Computed values

We ran r²SCAN on monoclinic CaPtF5 in C2/c, No. 15 and found that its ΔH_f is -2.6 eV atom⁻¹.
We ran r2SCAN+rVV10 on monoclinic Y4GeTe2Se in P2/m, No. 10 and found that its ΔH_f is -1.7 eV atom⁻¹.
We ran r²SCAN on tetragonal ZrPtH in P4/nmm, No. 129 and found that its ΔH_f is -0.9 eV atom⁻¹.
We ran r2SCAN+rVV10 on monoclinic KNaBeBr4 in P2_1/m, No. 11 and found that its ΔH_f is -1.6 eV atom⁻¹.
We ran r²SCAN on K3Zn2HF6 in I4/mmm and found that its ΔH_f is -2.5 eV atom⁻¹.
When tetragonal Sc3Rh4Ge in P4/mmm, No. 123 is calculated with r²SCAN, the ΔH_f is -1.0 eV atom⁻¹.
We ran r2SCAN+rVV10 on rhombohedral Tl3SnBr6 in R-3, No. 148 and found that its ΔH_f is -0.9 eV atom⁻¹.
When triclinic C6H9N3S in P-1, No. 2 is calculated with r2SCAN+rVV10, the ΔH_f is -0.1 eV atom⁻¹.
We ran r2SCAN+rVV10 on rhombohedral Y2BiAs in R-3m, No. 166 and found that its ΔH_f is -1.5 eV atom⁻¹.
We ran r²SCAN on monoclinic RbNpMoO6 in C2/m, No. 12 and found that its ΔH_f is -2.6 eV atom⁻¹.
When tetragonal UCo4B4 in P4_2/nmc, No. 137 is calculated with r²SCAN, the ΔH_f is -0.3 eV atom⁻¹.
When Tl3Re2OCl10 in I4/mmm is calculated with r2SCAN+rVV10, the ΔH_f is -1.2 eV atom⁻¹.
We ran r²SCAN on monoclinic Pt3As2 in C2/c, No. 15 and found that its ΔH_f is -0.3 eV atom⁻¹.
We ran r²SCAN on orthorhombic La3Co3In in Cmcm, No. 63 and found that its ΔH_f is -0.1 eV atom⁻¹.
When hexagonal SrCa4Al5Sn in P-6m2, No. 187 is calculated with r²SCAN, the ΔH_f is -0.4 eV atom⁻¹.
When tetragonal Ni4Au3 in I4/mmm, No. 139 is calculated with r²SCAN, the ΔH_f is 0.1 eV atom⁻¹.
We ran r2SCAN+rVV10 on Tl3TmSc2Te6 in C2/m and found that its ΔH_f is -1.1 eV atom⁻¹.
When tetragonal ZrPd6Te in P4/mmm, No. 123 is calculated with r²SCAN, the ΔH_f is -0.5 eV atom⁻¹.
We ran r²SCAN on orthorhombic Y3MgPd3 in Cmcm, No. 63 and found that its ΔH_f is -0.8 eV atom⁻¹.
When FeCoPt2 in Pmm2 is calculated with r²SCAN, the ΔH_f is -0.2 eV atom⁻¹.
We ran r2SCAN+rVV10 on trigonal CdAl2Br6Cl2 in P-3, No. 147 and found that its ΔH_f is -1.3 eV atom⁻¹.
When tetragonal Ni12CuGa3 in P4/mmm, No. 123 is calculated with r²SCAN, the ΔH_f is -0.2 eV atom⁻¹.
We ran r²SCAN on Ca2Au2In in Immm and found that its ΔH_f is -0.8 eV atom⁻¹.
We ran r²SCAN on hexagonal HfCr3Ge2 in P6_3/mmc, No. 194 and found that its ΔH_f is -0.2 eV atom⁻¹.